Calculated properties

Formula; Space group; Functional; ΔH_mix from the Ia-3 end members Si and C [meV atom⁻¹]
SiC; Iba2; PET-OMat-S (machine-learned potential); -13.33